We ran GGA-PBE on HfZrSi8C10 (Cm, #8) and found that its volumetric mass density is 4.429 g/cc, its mean distance to the closest neighbouring atom is 1.918 Å, its lattice constant a is 5.473 Å, its b lattice parameter is 16.29 Å, its cell length c is 5.473 Å and its angle between the a and c axes of the conventional cell is 109.2 °. When HgTe (F-43m, #216) is calculated with r²SCAN (remark: doubtful: it includes the strain energy of another functional's geometry), the structural energy difference relative to the P3221 form is -51.72 meV/atom. When a sheet of NbSnS4 (+1.5% uniaxial strain in its plane, at right angles to a shortest lattice vector, other dimensions held) is calculated with RPBE, the work function Φ is 5.63 eV. We ran vdW-DF-cx on AuAlNCl (R3m) and found that its formation energy from the elements is 0.08 eV per atom. When Pb2FeNbO6 (Pmm2, #25) (magnetic moments reversed on every other (010) plane) is calculated with GGA-PBEsol, the magnetic moment per atom is 0.00 μB per atom. When InBNSb (P3m1) is calculated with GGA-PBEsol, the lowest zone-center optical phonon frequency (negative if imaginary) is 63.17 cm^-1. We ran PET-OMat-S (machine-learned potential) on ZnHgSTe (P3m1, #156) and found that its elastic tensor component C44 is 13.55 GPa, its Poisson's ratio (Voigt–Reuss–Hill average) is 0.331, its polycrystalline longitudinal sound velocity is 3.286 km/s, its polycrystalline shear wave velocity is 1.651 km/s and its Debye temperature Θ_D from the average sound velocity is 181.1 K. We ran vdW-DF-cx on MgZnO2 (P3m1) and found that its average volume per atom is 12.1 Å³/atom.